Computed values

H atom adsorption on the (111) surface of cubic Rh (No. 225) (unreconstructed, with the B step (close-packed, with a triangular microfacet), on the vicinal (332) surface with terraces 12.3 Å wide, one H per 8.0 Å of step, with H at the step, bonded to 1 Rh of the terrace, 2 Rh of the step's foot and 1 Rh of the step's edge) was studied in DFT-PBEsol (remark: not checked against measurements; on a coarse k-mesh; may be a saddle), where its energy relative to the most stable step site equals 0.22 eV.
Cl atom adsorption on the (110) surface of cubic W (No. 229) (bulk-terminated stepped (5 4 -1) surface, step edge along [1-11], terrace width 11.6 Å, one Cl per 8.2 Å of step length, step site coordinated to 2 W on the terrace and 1 W at the step edge) was studied in DFT-PBEsol (remark: not checked against measurements; on a coarse k-mesh; may be a saddle), where its energy relative to the most stable step site equals 0.61 eV.